Simulation summary

According to r²SCAN, the rhodium–vanadium anti-site defect pair in L12 VRh3 (charge: 0) has an energy to exchange two nearby atoms of 1.68 eV.